DFT results

As1 Au2 Cs1 Se4 (I222) was studied in r2SCAN+rVV10, where its principal component of the electric field gradient at the cesium site equals 4.16 ×10²¹ V/m², its η of the EFG at Cs equals 0.47, its Cs NQCC (absolute value) equals 0.345 MHz, its highest pure quadrupole resonance frequency of cesium equals 0.072 MHz, its principal component of the electric field gradient at the arsenic site equals -0.92 ×10²¹ V/m² and its η of the EFG at As equals 0.39.